Computed values

We ran r2SCAN+U on hexagonal DyMnO₃ in No. 185 and found that its elastic tensor component C11 is 232 GPa, its elastic tensor component C12 is 115 GPa, its elastic tensor component C13 is 132 GPa, its elastic tensor component C33 is 332 GPa and its elastic tensor component C44 is 102 GPa.

We ran r2SCAN+rVV10 on SmTbGeCl2 in P3m1 and found that its energy separation ΔE to the next valence band is 0.00 eV.